Calculated properties

silicon (space group Fd-3m, No. 227), ordered alloy formed by replacing 1 out of every 32 Si atoms with As, cell formula Si31As, SG I-43m, charge 0, shear plane (111), shear direction [11-2], other σ_ij = 0
functional: RPBE
true shear stress at a shear strain of 1.4%: 0.54 GPa
true shear stress at a shear strain of 3.5%: 1.36 GPa
true shear stress at a shear strain of 7%: 2.47 GPa
true shear stress at a shear strain of 10.5%: 3.65 GPa
true shear stress at a shear strain of 14%: 4.89 GPa
true shear stress at a shear strain of 17.5%: 5.96 GPa

AlN (space group P63mc), wurtzite structure, in shear on (10-10) along [-12-10], other stresses relaxed
functional: RPBE
true shear stress at a shear strain of 1.4%: 1.70 GPa
true shear stress at a shear strain of 3.5%: 4.22 GPa
true shear stress at a shear strain of 7%: 8.22 GPa
true shear stress at a shear strain of 10.5%: 11.7 GPa
true shear stress at a shear strain of 14%: 14.5 GPa
true shear stress at a shear strain of 17.5%: 16.6 GPa